DFT results

With PET-OMat-S (machine-learned potential), we obtain for Rb$_2$Li$_2$HfTe$_4$ (C2/m, #12) a K$_0$ of 25 GPa.